Simulation summary

Task: estimate the r²SCAN+rVV10 result for ScGa2AlO6 in R3 (-3% biaxial strain in the (0001) plane).
Answer: calculated Eg^dir 4.782 eV

Q: What does HSE06@PBE give for GeSi₂ in #156?
A: The calculated Eg^dir is 1.858 eV.

Q: What does DFT-LDA give for Al₄BiAs₂Sb in #160 (remark: doubtful: the gap is so narrow that the bands may be crossed or inverted)?
A: The calculated Eg^dir is 0.089 eV.

Q: What does GLLB-SC give for MgGeTi2O6 in R3?
A: The calculated Eg^dir is 2.977 eV.

Task: estimate the SCAN result for MgB₂TiO₆ in #148.
Answer: calculated Eg^dir 3.428 eV

Task: estimate the GGA-PBE result for KCaCO₃F in #187 (biaxial ε∥ = -1%, (0001) plane).
Answer: calculated Eg^dir 4.381 eV

Task: estimate the GGA-PBE result for Sr₂FeI₆ in #225 (2 GPa).
Answer: calculated Eg^dir 0.635 eV

Q: What does r²SCAN give for delafossite AgCoO₂ in #166 (remark: doubtful: the gap is so narrow that the bands may be crossed or inverted)?
A: The calculated Eg^dir is 0.168 eV.

Q: What does HSE06@PBE give for Ca₃PbF₈ in #65 (biaxial ε∥ = -3%, (001) plane)?
A: The calculated Eg^dir is 6.569 eV.

Task: estimate the GGA-PBE result for a nanosheet of GaS (at the lattice parameters of GaSe).
Answer: calculated Eg^dir 1.448 eV

Task: estimate the PBE+D3(BJ) result for HfGeTe₄ in #36 (biaxial ε∥ = +1.5%, (010) plane).
Answer: calculated Eg^dir 0.150 eV

Q: What does GW (G0W0 from PBE) give for Ga₂AlAs₃ in #44?
A: The calculated Eg^dir is 1.711 eV.

Q: What does HSE06@PBE give for LiInBr2I2 in P2/m?
A: The calculated Eg^dir is 2.558 eV.

Q: What does TASK give for ScVAs2Br2 in Pm?
A: The calculated Eg^dir is 0.970 eV.

Task: estimate the optB86b-vdW result for BiInS₂Te in #44.
Answer: calculated Eg^dir 1.380 eV

Task: estimate the HSEsol result for Mg₂ZrSiO₆ in #25 (at the lattice parameters of Mg₂ZrTiO₆).
Answer: calculated Eg^dir 4.476 eV